DFT results

[RPBE on rescaled r²SCAN geometries] CoSi (P213), Cl trapped at a vacancy of Co, Cl next to 5 Si and 2 Co, including the vacancy's formation, Cl taken from Cl2 gas, removed Co referred to the pure element (remark: not checked against measurements): heat of solution without zero-point correction = 6.31 eV, heat of solution with the ZPE correction calculated in r2SCAN = 6.34 eV
[r²SCAN] excess Ru atom in non-crystalline SrTiO3, charge state q = +2, electron chemical potential at midgap, average over the cells' most stable sites (remark: not checked against measurements; a learned potential made the glass): incorporation energy with respect to bulk Ru = 1.61 eV, E_sol (ref. free Ru atom) = -4.66 eV